Calculated properties

We ran r²SCAN with HSE06's shift on amorphous Te<sub>50</sub>Ge<sub>44</sub>As<sub>6</sub> (remark: a learned potential made the glass; this method failed a lab check: Tauc gap, between like materials) and found that its theoretical optical band gap (Tauc) is 0.382 eV.
When amorphous TiO<sub>2</sub>-SiO<sub>2</sub>-Ta<sub>2</sub>O<sub>5</sub> (molar ratio 81.7:13.6:4.7) is calculated with r²SCAN with HSE06's shift (remark: a learned potential made the glass), the theoretical optical band gap (Tauc) is 4.11 eV and the real part of the refractive index at 633 nm is 2.268.